Computed values

formula & symmetry & case & functional & remark & result \\
\hline
Ti3Ru2Al & P4/mmm & - & TM & - & D(E) averaged from about 0.2 eV below to about 0.2 eV above EF 0.684 states/eV per atom \\
Ni2In & Fd-3m & - & M06-SX & - & D(E) averaged from about 0.2 eV below to about 0.2 eV above EF 0.453 states/eV per atom \\
orthorhombic CrB & - & - & r²SCAN & - & D(E) averaged from about 0.2 eV below to about 0.2 eV above EF 0.604 states/eV per atom; average Fermi velocity 3.608 10⁵ m/s \\
rhombohedral Ta2Fe3Ni & #166 & magnetic moments in a 120° arrangement & LDA & - & D(E) averaged from about 0.2 eV below to about 0.2 eV above EF 1.844 states/eV per atom \\
hexagonal MnMoP2 & #194 & - & AM05+SOC & - & D(E) averaged from about 0.2 eV below to about 0.2 eV above EF 0.577 states/eV per atom; maximum atom-resolved spin moment 1.837 μB; largest magnitude of the atomic orbital moment μL 0.004 μB \\
cubic CoV & #221 & uniaxial strain ∥ [110]: +1%, transverse dimensions constant & PBEsol & - & D(E) averaged from about 0.2 eV below to about 0.2 eV above EF 1.079 states/eV per atom; average Fermi velocity 2.553 10⁵ m/s; spin polarisation in the vicinity of the Fermi level 68.33 %; maximum atom-resolved spin moment 1.187 μB; MAE per atom (> 0 for easy axis) 0.001 meV atom⁻¹; magneto-crystalline anisotropy energy (MAE) per volume (positive values favour an easy axis) 0.010 MJ/m³ \\
orthorhombic SrMg2Pt & #63 & - & BEEF-vdW & doubtful: the k-mesh, or the interpolation on it, may be too coarse & D(E) averaged from about 0.2 eV below to about 0.2 eV above EF 0.583 states/eV per atom \\
Ba2BiVN4 & P4mm & - & r²SCAN & - & D(E) averaged from about 0.2 eV below to about 0.2 eV above EF 0.156 states/eV per atom \\
orthorhombic CuSn2Te3 & #71 & ε_[100] = +3.6%, uniaxial & LDA & - & D(E) averaged from about 0.2 eV below to about 0.2 eV above EF 0.432 states/eV per atom \\
CoNiPd2 & P-6m2 & - & AM05 & - & D(E) averaged from about 0.2 eV below to about 0.2 eV above EF 1.463 states/eV per atom; spin polarisation in the vicinity of the Fermi level -78.38 %; maximum atom-resolved spin moment 1.940 μB \\
Sc5Ag4In & P4/mmm & +2.25% biaxial strain in the (001) plane & LDA & - & D(E) averaged from about 0.2 eV below to about 0.2 eV above EF 0.960 states/eV per atom \\
tetragonal Hf2FeCu & #123 & - & PBEsol & - & D(E) averaged from about 0.2 eV below to about 0.2 eV above EF 0.800 states/eV per atom; average Fermi velocity 2.885 10⁵ m/s; Hill shear modulus 53.46 GPa; VRH-averaged elastic modulus E 144.3 GPa; C11 240.5 GPa; C12 120.1 GPa \\
monoclinic TaWMoS6 & #8 & - & r²SCAN+D3(BJ) & - & D(E) averaged from about 0.2 eV below to about 0.2 eV above EF 0.288 states/eV per atom \\
rhombohedral AgCu8 & #148 & - & OFR2 & doubtful & D(E) averaged from about 0.2 eV below to about 0.2 eV above EF 0.303 states/eV per atom \\
hexagonal CuSi & #194 & - & OFR2 & doubtful & D(E) averaged from about 0.2 eV below to about 0.2 eV above EF 0.389 states/eV per atom \\
Ti3VCrN5 & R3m & - & PBEsol & - & D(E) averaged from about 0.2 eV below to about 0.2 eV above EF 0.484 states/eV per atom; spin polarisation in the vicinity of the Fermi level 2.00 %; maximum atom-resolved spin moment 1.901 μB \\
RhCo6Pd & P-6m2 & - & LAK & - & D(E) averaged from about 0.2 eV below to about 0.2 eV above EF 0.724 states/eV per atom; spin polarisation in the vicinity of the Fermi level -64.63 %; maximum atom-resolved spin moment 2.027 μB \\
rhombohedral BaSc2FeO6 & #148 & - & LDA & - & D(E) averaged from about 0.2 eV below to about 0.2 eV above EF 0.550 states/eV per atom; spin polarisation in the vicinity of the Fermi level -100 %; maximum atom-resolved spin moment 1.701 μB \\
Ni2AgCu2Al5 & C2/m & - & BEEF-vdW & - & D(E) averaged from about 0.2 eV below to about 0.2 eV above EF 0.283 states/eV per atom \\
tetragonal Zr2AgNi3In2 & #115 & ε_[001] = -3%, uniaxial & PBEsol & - & D(E) averaged from about 0.2 eV below to about 0.2 eV above EF 0.666 states/eV per atom; uniaxial stress (tension positive) -2.094 GPa \\
tetragonal TaAu & #123 & - & WC & - & D(E) averaged from about 0.2 eV below to about 0.2 eV above EF 0.707 states/eV per atom; average Fermi velocity 6.053 10⁵ m/s \\
ScTa2Ga4 & I4/mmm & - & r²SCAN+D3(BJ)-ATM & - & D(E) averaged from about 0.2 eV below to about 0.2 eV above EF 0.349 states/eV per atom \\
tetragonal RhCu4Ag4 & #139 & - & rev-vdW-DF2 & - & D(E) averaged from about 0.2 eV below to about 0.2 eV above EF 0.371 states/eV per atom \\
CoAu3Sn4 & P-3m1 & - & MVS & - & D(E) averaged from about 0.2 eV below to about 0.2 eV above EF 0.380 states/eV per atom \\